Computed values

Task: estimate the PBEsol on HSE06 geometries result for C incorporated on the O sublattice (CO) in α-Al2O3 in R-3c (charge -1, spin 1/2, about C2 symmetry, nucleus: Al with 1 C at 1.88 Å and 5 O at 1.88 to 2.06 Å, 1.88 Å from the atom with the most spin, mean of 2 alike).
Answer: ²⁷Al nuclear quadrupole coupling constant (NQCC) -15.1 MHz and integrated spin magnetization in the atom's Voronoi volume 0.018 electrons